First-principles data

compound; symmetry; theory; result
Rb2TiI4Cl2; C2/m; r2SCAN+rVV10; "Rb-site V_zz -0.79 ×10²¹ V/m²; EFG asymmetry (Rb) 0.71; abs(C_Q) for Rb 2.57 MHz; highest ν_NQR(Rb) 1.39 MHz; Ti-site V_zz -5.10 ×10²¹ V/m²; EFG asymmetry (Ti) 0.11"
SrCu5Si2; Immm; r²SCAN; "Sr-site V_zz 3.24 ×10²¹ V/m²; EFG asymmetry (Sr) 0.34; abs(C_Q) for Sr 23.9 MHz; highest ν_NQR(Sr) 3.94 MHz; Si-site V_zz -1.75 ×10²¹ V/m²; EFG asymmetry (Si) 0.30"
Tl2UGeSe4; P2/m; r2SCAN+rVV10; "Ge-site V_zz 1.79 ×10²¹ V/m²; EFG asymmetry (Ge) 0.63; abs(C_Q) for Ge 8.49 MHz; highest ν_NQR(Ge) 1.37 MHz"
URuS3 (uranium ruthenium sulfide); Pnma; r²SCAN; "Ru-site V_zz -6.74 ×10²¹ V/m²; EFG asymmetry (Ru) 0.39; abs(C_Q) for Ru 74.9 MHz; highest ν_NQR(Ru) 21.8 MHz"
Ca2Mn2Ge2N; C2/m; r²SCAN; "N-site V_zz -1.30 ×10²¹ V/m²; EFG asymmetry (N) 0.67; abs(C_Q) for N 0.643 MHz; highest ν_NQR(N) 0.591 MHz"
Nb3V2Ge3; P63/mcm; r²SCAN; "Nb-site V_zz -1.36 ×10²¹ V/m²; EFG asymmetry (Nb) 0.44; abs(C_Q) for Nb 10.6 MHz; highest ν_NQR(Nb) 1.73 MHz; V-site V_zz -4.25 ×10²¹ V/m²; EFG asymmetry (V) 0.00"
CsRb3Tl2Br6; C2/m; r2SCAN+rVV10; "Cs-site V_zz -2.15 ×10²¹ V/m²; EFG asymmetry (Cs) 0.24; abs(C_Q) for Cs 0.178 MHz; highest ν_NQR(Cs) 0.038 MHz; Tl-site V_zz -0.86 ×10²¹ V/m²; EFG asymmetry (Tl) 0.96"
Cu5Zn4 intermetallic; I4/mmm; r²SCAN; "Zn-site V_zz 0.60 ×10²¹ V/m²; EFG asymmetry (Zn) 0.76; abs(C_Q) for Zn 1.77 MHz; highest ν_NQR(Zn) 0.487 MHz"
SrCoNiGe2 (strontium cobalt nickel germanide); I-4m2; r²SCAN; "Sr-site V_zz -2.80 ×10²¹ V/m²; EFG asymmetry (Sr) 0.01; abs(C_Q) for Sr 20.7 MHz; highest ν_NQR(Sr) 3.44 MHz; Co-site V_zz -1.93 ×10²¹ V/m²; EFG asymmetry (Co) 0.05"
Pt2InTe3; P-3m1; r2SCAN+rVV10; "In-site V_zz -2.15 ×10²¹ V/m²; EFG asymmetry (In) 0.00; abs(C_Q) for In 40.1 MHz; highest ν_NQR(In) 6.68 MHz; Te-site V_zz -8.00 ×10²¹ V/m²; EFG asymmetry (Te) 0.73"
Zn2Sn3O8; C2/m; r²SCAN; "Zn-site V_zz 1.93 ×10²¹ V/m²; EFG asymmetry (Zn) 0.61; abs(C_Q) for Zn 5.71 MHz; highest ν_NQR(Zn) 1.61 MHz"
Rb2AgMnS4 (rubidium silver manganese sulfide); Fddd; r2SCAN+rVV10; "Rb-site V_zz 4.84 ×10²¹ V/m²; EFG asymmetry (Rb) 0.82; abs(C_Q) for Rb 15.6 MHz; highest ν_NQR(Rb) 8.64 MHz; Ag-site V_zz -4.85 ×10²¹ V/m²; EFG asymmetry (Ag) 0.03"
CaRuPdSi2 (calcium ruthenium palladium silicide); I-4m2; r²SCAN; "Ca-site V_zz -1.80 ×10²¹ V/m²; EFG asymmetry (Ca) 0.00; abs(C_Q) for Ca 1.78 MHz; highest ν_NQR(Ca) 0.381 MHz; Ru-site V_zz -2.36 ×10²¹ V/m²; EFG asymmetry (Ru) 0.00"
Ti3Se (titanium selenide); P4_2/n; r²SCAN; "Se-site V_zz -2.31 ×10²¹ V/m²; EFG asymmetry (Se) 0.84"
BiFeIO6; P-31c; r²SCAN; "I-site V_zz 0.41 ×10²¹ V/m²; EFG asymmetry (I) 0.00; abs(C_Q) for I 6.81 MHz; highest ν_NQR(I) 2.04 MHz; O-site V_zz 11.8 ×10²¹ V/m²; EFG asymmetry (O) 0.62"
MgTi23O40 (magnesium titanium oxide); Cm; r2SCAN+U; "Mg-site V_zz 1.33 ×10²¹ V/m²; EFG asymmetry (Mg) 0.24; abs(C_Q) for Mg 6.38 MHz; highest ν_NQR(Mg) 1.89 MHz"